First-principles data

Formula  Space group  Method  Elastic shear modulus [GPa]  Modulus of elasticity in tension [GPa]  lab value
ordered NiGe₀.₅Si₀.₅  P2₁/m, No. 11  r²SCAN  79  204  -
La31Bi  Pm-3m  r²SCAN  12  31  -
InCrO₃  R3̄, No. 148  r²SCAN  85  224  -
orthorhombic GdAlO₃  -  r²SCAN  123  307  shear modulus = 120 GPa (perovskite, isotropic aggregate)
CuGa₃As₂Se₂  P4̄m2, No. 115  r²SCAN  39  98  -
ordered Hf₀.₅Zr₁.₅N  P3̄m1, No. 164  r²SCAN+rVV10  82  212  -
Ba4TiP4  P-43n  r²SCAN+rVV10  20  52  -
LiCaAlN₂  P2₁/c, No. 14  r²SCAN  97  228  -
Y₅S₆  C2/m, No. 12  r²SCAN  50  123  -
Cu₂ZnSnS₄  Pmn2₁, No. 31  r²SCAN+rVV10  31  83  -
SmZrPt₆  Fm3̄m, No. 225  r²SCAN  88  232  -
Nb₃Pd  Cmmm, No. 65  r²SCAN  60  162  -
Cd₁₅CrSi₁₆N₃₂  P1, No. 1  r²SCAN  96  246  -
Li₆Ni₉(PO₄)₈  P1̄, No. 2  r²SCAN+U  67  169  -
orthorhombic ZnGeN₂  -  PBEsol  98  249  -
AuGa  Pnma  r²SCAN  28  76  -